Calculated properties

PBE0 gives rhombohedral copper(I) chromite (R-3m) (remark: the highest of several in any direction) a LO phonon at Γ of 780 cm⁻¹.

HSEsol gives YLF (lithium yttrium tetrafluoride) (remark: the highest of several in any direction) a LO phonon at Γ of 589 cm⁻¹.

RPBE predicts that hexagonal SrM (P63/mmc) (remark: the highest of several in any direction) has a LO phonon at Γ of 575 cm⁻¹.

PBE+D3 predicts that geikielite (MgTiO3) (R-3) (remark: the highest of several in any direction) has a LO phonon at Γ of 794 cm⁻¹.

PBE+U predicts that hausmannite (manganomanganic oxide) (remark: the highest of several in any direction) has a LO phonon at Γ of 653 cm⁻¹.

revPBE+D3 gives 2H-SnS2 (P-3m1) (remark: the highest of several in any direction) a LO phonon at Γ of 352 cm⁻¹.

BLYP gives spinel CdCr2O4 (Fd-3m) (remark: the highest of several) a LO phonon at Γ of 602 cm⁻¹.

r2SCAN+rVV10 predicts that bromellite (beryllium monoxide) (remark: the highest of several in any direction) has a LO phonon at Γ of 1117 cm⁻¹. As measured, it has a zone-centre LO phonon of 1085 cm⁻¹ (wurtzite, single crystal, A1).

r2SCANh gives rock-salt europium sulphide (remark: the same as its TO mode, since it is a metal in this method) a LO phonon at Γ of 179 cm⁻¹. Experiment gives it a zone-centre LO phonon of 33 meV (approximate value).

r2SCAN+D3 gives perovskite rubidium cobalt trifluoride (remark: the highest of several; with PBEsol+U's ε∞) a LO phonon at Γ of 475 cm⁻¹.

revPBE gives Cs2AgBiBr6 (Fm-3m) (remark: the highest of several) a LO phonon at Γ of 150 cm⁻¹.

PBEsol gives double perovskite barium magnesium tungstate (remark: the highest of several) a LO phonon at Γ of 703 cm⁻¹.

PBE+D3 gives RbClO3 (R3m) (remark: the highest of several in any direction) a LO phonon at Γ of 976 cm⁻¹.

PBE gives xenotime yttrium(III) phosphate (remark: the highest of several in any direction) a LO phonon at Γ of 1135 cm⁻¹.

r2SCAN+rVV10 predicts that 1T-zirconium(IV) selenide (remark: the highest of several in any direction) has a LO phonon at Γ of 264 cm⁻¹.

PBEsol gives pyrochlore neodymium zirconium oxide (remark: the highest of several) a LO phonon at Γ of 656 cm⁻¹.